Calculations on Al₃CuIr₂Y₃ [P6̄2m] with MACE-MPA-0 (machine-learned potential) yield a GH of 41.72 GPa, a VRH Young's modulus of 109.5 GPa, a c11 of 137.9 GPa, a c12 of 64.73 GPa, a c13 of 83.49 GPa and a c33 of 139.8 GPa.

Calculations on Cu₃YGe [P4mm] (lattice parameters set to YPt₃Ge values) with r2SCAN yield a phonon-limited basal-plane resistivity at 300 K of 77.53 uOhm cm, a c-axis electron-phonon resistivity at 300 K of 72.24 uOhm cm, an electron-phonon coupling constant λ of 1.426 and an electron mean free path at 300 K of 1.801 nm.

With r2SCAN, we obtain for NbZrSi [Ima2] (lattice parameters set to ZrWSi values) an electron-phonon coupling constant λ of 0.357 and an electron mean free path at 300 K of 6.163 nm.

Calculations on SnIn₂Ni₂Sb [P4̄m2] with MACE-MPA-0 (machine-learned potential) yield an incompressibility of 71 GPa.

With r2SCAN, we obtain for AlGaIn₃Sb₅ [R3m] (remark: without LO-TO splitting) an ω_max(Γ) of 314 1/cm.

Calculations on B19 IrW [Pmma] (+1.6% biaxial strain parallel to (001)) with HSE06 yield a calculated bandgap of 0.00 eV.

Calculations on SrFePtP2 [I-4m2] with PBEsol yield a lowest optical phonon frequency at Γ (imaginary shown as negative) of 93.46 1/cm.

With r2SCAN, we obtain for AlInNa₂Se₂S₂ [C2] a formation energy of -1.19 eV/atom.